monoclinic RbCoUN3 (space group #11) by r²SCAN => energy above hull 55 meV/atom, cohesive energy 4.99 eV/atom, density 6.60 g/cm³, formation energy with spin-orbit coupling -0.803 eV/atom
monoclinic KCu4F8 (space group #12) by r²SCAN+U => states at the Fermi level 0.99 per eV per atom
orthorhombic MnRuP (space group #62) by r²SCAN => electrons per atom (filled shells, Mn 3d) 5.5, band centre from the Fermi level (filled shells, Mn 3d) -3.21 eV, electrons per atom (filled shells, Ru 4d) 7.4, band centre from the Fermi level (filled shells, Ru 4d) -3.27 eV, electrons per atom (filled shells, P 3p) 3.6, band centre from the Fermi level (filled shells, P 3p) -5.54 eV
orthorhombic Pd3Pt3Ga2 (space group #47) by r²SCAN => mean interband ε2 from 800 to 2500 nm 28
orthorhombic Zr3PdPt2ZnAl2 (space group #38) by r²SCAN => energy of formation -0.97 eV/atom
orthorhombic YSc5Ga6 (space group #71) by r²SCAN => interband ε2 (3 eV) 16, interband ε2 (5 eV) 8.5
tetragonal La2Pt3GeSi4 (space group #115) by r²SCAN => electrons per atom (filled shells, Ge 4s) 1.4, band centre from the Fermi level (filled shells, Ge 4s) -8.68 eV, electrons per atom (filled shells, Ge 4p) 2.6, band centre from the Fermi level (filled shells, Ge 4p) -4.60 eV, electrons per atom (filled shells, Si 3p) 2.7, band centre from the Fermi level (filled shells, Si 3p) -3.98 eV
tetragonal Y5Ru2Bi (space group #140) by r²SCAN => plasma frequency 2.40 eV, rms Fermi velocity 2.52 ×10⁵ m/s, resistivity times mean free path 23.5 ×10⁻¹⁶ Ω m², lowest plasma frequency 2.29 eV, highest plasma frequency 2.60 eV, resistivity times mean free path along best axis 18.7 ×10⁻¹⁶ Ω m²
CsPbCrF6 (space group Imma) by r²SCAN+U => computed least direct gap 3.50 eV, computed band gap with spin-orbit coupling 3.39 eV
monoclinic Co3Ni4Rh (space group #12) by r²SCAN => volume 11.1 Å³/atom
RhIrSi (space group F-43m) by r²SCAN => reflectance (450 nm) 53 %, reflectance (550 nm) 63 %, reflectance (633 nm) 67 %, reflectance (650 nm) 68 %
tetragonal NiPdPt4 (space group #123) by r²SCAN => site moments (Ni) 1.09 μB, site moments (Pd) 0.34 μB
monoclinic FeAl4 (space group #15) by r²SCAN => net moment 0.20 μB/atom
RbMgInO3 (space group Cmcm) by r²SCAN => distance to the next valence band 0.00 eV
monoclinic BiTiO3Cl (space group #12) by r²SCAN+rVV10 => quadrupole coupling size (Ti) 12.3 MHz, highest NQR line (Ti) 2.61 MHz, field gradient Vzz (Cl) 3.70 ×10²¹ V/m², field gradient's asymmetry (Cl) 0.45, quadrupole coupling size (Cl) 7.32 MHz, highest NQR line (Cl) 3.78 MHz
trigonal Ba3Y2OsO9 (space group #164) by r²SCAN => states at Fermi level with spin-orbit coupling 0.25 per eV per atom